First-principles data

| compound | symmetry | system | method | remark | result |
|---|---|---|---|---|---|
| monoclinic hafnium dioxide | P2$_1$/c | Ti interstitial defect, charge +1, spin 1/2, about Ci symmetry, nucleus: O with 1 Ti at 2.02 Å and 3 Hf at 2.15 to 2.17 Å, 2.02 Å from the atom with the most spin, mean of 2 alike | HSE | - | Fermi contact hyperfine coupling a$_{iso}$ of ¹⁷O 1.17 MHz; ¹⁷O anisotropic HFCC A$_{aniso}$ (A∥ = A$_{iso}$ + 2A_aniso) -3.90 MHz; ¹⁷O NQCC 1.20 MHz; quadrupolar asymmetry parameter η$_Q$ 0.65; net spin within the atom's Voronoi cell 0.035 electrons; p contribution to the site's PAW-sphere spin magnetisation 0.009 electrons |
| alpha-quartz silicon dioxide | - | pair made of a Mg-on-Si substitution and a C-on-Si substitution, charge -1, spin 1/2, about C1 symmetry, nucleus: O with 1 Si at 1.66 Å, with the most spin | r²SCAN on HSE06 geometries | in a test radical the isotropic part was over 25% off the all-electron value | Fermi contact hyperfine coupling a$_{iso}$ of ¹⁷O -92.8 MHz; ¹⁷O anisotropic HFCC A$_{aniso}$ (A∥ = A$_{iso}$ + 2A_aniso) -132 MHz |